rev-vdW-DF2 predicts that benzene adsorbed on bare θ-TaN(0001), ending in Ta (molecularly adsorbed at 1.12 per nm²) (remark: the surface is metastable, as it has a lower form) has a shortest bond from adsorbate C to surface Ta of 2.36 Å.